Simulation summary

[r²SCAN] YPdSb (Pnma), (210) surface (remark: on (210), next to Pd): barrier to splitting adsorbed H2 in r2SCAN = 0.29 eV, barrier to splitting gaseous H2 in r2SCAN = 0.08 eV, transition-state energy for splitting H2 in r2SCAN = 0.08 eV